Calculated properties

PtVMoSe6, neutral Se vacancy (next to 2 Mo and 1 Pt) in a sheet, 27-atom cell, from the pure elements by MS-PBEl (remark: doubtful: it includes the strain energy of another functional's geometry) => ΔEf 1.37 eV
NbMo3S2Se6 [P3m1, #156], neutral Mo self-interstitial, 36-atom simulation cell, with respect to the elemental phases by PET-MAD-S 1.6 (machine-learned potential) (remark: doubtful: it includes the strain energy of another functional's geometry) => ΔEf 1.40 eV
In2GaPAs2 [P3m1], neutral Ga vacancy (next to 3 As and 1 P), 48-atom cell, from the pure elements by MACE-MPA-0+D3(BJ) (machine-learned potential) => ΔEf 2.70 eV
HfPdNiAl [P6_3mc, #186], neutral Ni monovacancy, 32-atom simulation cell, with respect to the elemental phases by PBEsol => ΔEf 2.14 eV
H4CoO2Br2 [C2/m], neutral Kr interstitial, 27-atom cell, from the pure elements by SCAN+rVV10 (remark: doubtful: it includes the strain energy of another functional's geometry) => ΔEf 1.49 eV
VNi2Al [P4/mmm], neutral Al-on-Ni antisite, 32-atom cell, from the pure elements by r2SCAN => ΔEf 0.76 eV
HfNi6Si4 [P-6m2, #187], neutral Ni monovacancy (11-fold site), 33-atom simulation cell, with respect to the elemental phases by r2SCAN+rVV10 => ΔEf 1.76 eV
Hf4TiCrC4 [C2/m, #12], neutral C monovacancy (next to 1 Cr, 3 Hf and 2 Ti), 30-atom simulation cell, with respect to the elemental phases by PBEsol => ΔEf 1.93 eV